With r2SCAN0, we obtain for Cd₃SSeTe (No. 156) a calculated band gap of 1.72 eV.
With SevenNet-l3i5+D3(BJ) (machine-learned potential), we obtain for YGaO3 (R32) a shear modulus (Hill average) of 61.83 GPa, a Young's modulus (Hill average) of 164.6 GPa, an elastic constant C11 of 277.8 GPa, an elastic constant C12 of 141.2 GPa, an elastic constant C13 of 113.0 GPa and an elastic constant C33 of 203.3 GPa.
With PET-MAD-S 1.6 (machine-learned potential), we obtain for ordered Mg₀.₂₅Cd₀.₂₅Hg₀.₅S (No. 25) a shear modulus (Hill average) of 14.63 GPa, a Young's modulus (Hill average) of 40.42 GPa, a Poisson's ratio (Hill average) of 0.381, a longitudinal speed of sound in a polycrystal of 3.713 km/s, a transverse speed of sound in a polycrystal of 1.628 km/s and an elastic Debye temperature of 187.1 K.
Calculations on hafnium orthosilicate (No. 216) (-1% biaxial strain parallel to (001)) with DFT-PBE yield an energy relative to the unstrained cell of 1.142 meV/atom and a mean in-plane stress, positive in tension of -0.753 GPa.